Q: What does DFT (PBEsol) give for TaNbO5 [#11]?
A: The energy relative to the P2/m order is 0.334 meV/atom.